Computed values

vdW-DF-C09 run on RuNiBi2 in P-3m1 finished: elastic Debye temperature θD = 232.8 K
DFT-LDA run on Cu2Sb in P4/nmm finished: electronic density of states near the Fermi level (within about 0.2 eV) = 0.276 states/eV per atom
PET-MAD-S 1.6 (machine-learned potential) run on GaAl3As4 in P-3m1, -2.4% (11-20) biaxial strain finished: volume = 18.1 A^3/atom
DFT-LDA run on TaMoS3Se in P3m1, uniaxial [1-100] strain of -2% finished: calculated bandgap energy = 0.00 eV